Simulation summary

Sr2Cu [Fm-3m] (on the lattice of Sr2Rh) was studied in r2SCAN (remark: doubtful: the average over energy may be far from the value at the Fermi level itself, and can even change the other way), where its density of states within about 0.2 eV of the Fermi energy equals 1.036 states/eV per atom. Within LDA, ScIr3Al2 [P4/mmm] is found to have a density of states within about 0.2 eV of the Fermi energy of 0.248 states/eV per atom. Within PBEsol+D3(BJ), Ga2InAlN2As2 [Pm] is found to have a density of states within about 0.2 eV of the Fermi energy of 0.026 states/eV per atom. Ti2Ta2CN3 [P3m1] was studied in PBEsol+SOC, where its density of states within about 0.2 eV of the Fermi energy equals 0.617 states/eV per atom, its highest spin moment of any atom equals 0.431 Bohr magnetons and its maximum absolute local orbital moment equals 0.009 Bohr magnetons. Within AM05, GaIn3P2Sb2 [R3m] (+3.6% biaxial strain in the (0001) plane) is found to have a density of states within about 0.2 eV of the Fermi energy of 0.047 states/eV per atom. ScSi2 (scandium disilicide) [Cmcm] (on the lattice of ScGe2) was studied in optB86b-vdW, where its density of states within about 0.2 eV of the Fermi energy equals 0.425 states/eV per atom. Within PBEsol, A15 V3Au [Pm-3n] is found to have a density of states within about 0.2 eV of the Fermi energy of 1.750 states/eV per atom. Within SCAN, Al2GaTi [I4/mmm] is found to have a density of states within about 0.2 eV of the Fermi energy of 0.377 states/eV per atom and an avg. Fermi velocity vF of 5.515 10⁵ m/s. AuLuGe [P6_3mc] (-2% uniaxial strain along [1-100]) was studied in PBEsol, where its density of states within about 0.2 eV of the Fermi energy equals 0.197 states/eV per atom, its direction-averaged Drude plasma frequency equals 1.666 eV, its bulk resistivity × MFP, directional mean equals 84.58 10⁻¹⁶ Ω m², its total energy per atom referenced to zero strain equals 2.906 meV/atom and its axial stress under uniaxial loading (tensile positive) equals -2.442 GPa. ZrY2P3 [I4/mmm] (+1% biaxial strain in the (001) plane, other dimensions held) was studied in N12, where its density of states within about 0.2 eV of the Fermi energy equals 0.253 states/eV per atom, its total energy per atom referenced to zero strain equals 3.451 meV/atom and its average in-plane stress (σxx + σyy)/2 (tensile > 0) equals 2.928 GPa. RuWHf2 [P4/mmm] was studied in HISS, where its density of states within about 0.2 eV of the Fermi energy equals 0.637 states/eV per atom and its avg. Fermi velocity vF equals 6.137 10⁵ m/s. PbMn5 [Cmmm] was studied in WC, where its density of states within about 0.2 eV of the Fermi energy equals 0.998 states/eV per atom, its DOS spin polarization near EF equals -6.13 % and its highest spin moment of any atom equals 2.856 Bohr magnetons.